Computed values

At the DFT (PBEsol) level, NaCdIrH6 (space group #216) shows a lowest ω_opt(Γ) (< 0 if imaginary) of 70.19 cm⁻¹.
At the GFN1-xTB (tight binding) level, Ga3BP4 (space group #38) shows a lowest ω_opt(Γ) (< 0 if imaginary) of 70.21 cm⁻¹.
According to SevenNet-l3i5 (machine-learned potential), Cu2Ag3 (space group #71) has a lowest ω_opt(Γ) (< 0 if imaginary) of 62.58 cm⁻¹.
According to DFT (PBEsol), RbHS (space group #87) has a lowest ω_opt(Γ) (< 0 if imaginary) of 44.50 cm⁻¹, a ⟨ε_∞⟩ of 3.561 and a polarization-averaged long-wavelength refractive index of 1.887.